Simulation summary

Calculations on an AuAlTe₂(010) slab (space group Ibam) (Te-terminated, with AuAl beneath, from the bulk band edges) with DFT-HSE06 yield an E_vac − E_CBM of 3.9 eV.